Calculated properties

At the r²SCAN level, As1 Ga1 In2 P2 [Immm] (at 15 GPa) shows a reflectance at 589 nm of 39.80 %, a refractive index at 589 nm of 4.166, a refractive index at 193 nm of 1.067 and an optical constant k at λ = 193 nm of 2.178.

At the PBEsol level, Ba1 La1 N5 Ti2 [P4/mmm] (+1% uniaxial strain along [001]) shows a reflectance at 589 nm of 28.61 %, a refractive index at 589 nm of 2.933, an optical constant k at λ = 589 nm of 0.982, a refractive index at 193 nm of 2.028 and an optical constant k at λ = 193 nm of 1.221.